Within LDA (VWN), MgMnRh2 in #225 (cell parameters taken from MgTaRh2) is found to have a net magnetic moment of 0.93 μB per atom.
Within optPBE-vdW, Rb2MnBr4 in #69 is found to have a net magnetic moment of 0.00 μB per atom.